Task: estimate the SevenNet-0 (machine-learned potential) result for tetragonal InTe in I4/mcm (+6.75% shear strain between [001] and [100]).
Answer: ΔE vs. the undeformed cell 1.342 meV per atom and τ_shear 0.273 GPa

Task: estimate the LDA result for TaVN2 in P-6m2 (-2% biaxial strain in the (0001) plane).
Answer: computed bandgap 0.00 eV

Task: estimate the PBEsol result for Mn3Sn in P63/mmc (no spin).
Answer: density of states within about 0.2 eV of the Fermi energy 2.456 states/eV per atom and energy referenced to the solution from a ferromagnetic initial guess 206.9 meV per Mn atom

Task: estimate the PBE result for Fe2CoPt in R3m.
Answer: ΔEf 0.02 eV atom⁻¹

Task: estimate the LAK result for Nb in Im-3m.
Answer: c44 15.90 GPa
When it is measured, the C44 is 29 GPa (bcc, single crystal, 300 K, adiabatic).

Q: What does PBEsol give for YAl2N3 (yttrium aluminum nitride) in Cmc21 (+2% [010] uniaxial strain)?
A: The ΔE vs. the undeformed cell is 2.545 meV per atom and the uniaxial stress (tension positive) is 3.404 GPa.

Task: estimate the PBE+D3(BJ) result for As3Se2S in P-3m1 (20 GPa).
Answer: atomic volume 16.3 Å3/atom

Task: estimate the MACE-MPA-0 (machine-learned potential) result for ZnSiS3 in R3c.
Answer: c44 3.06 GPa